{"formula": "Hf-Cu-Al compound Hf2CuAl3", "sg": "No. 8", "case": "(001) in-plane biaxial strain of -3%, no out-of-plane cell relaxation", "xc": "PET-MAD-S 1.6 (machine-learned potential)", "energy relative to the unstrained cell [meV/atom]": 32.23, "mean in-plane stress, positive in tension [GPa]": -11.10}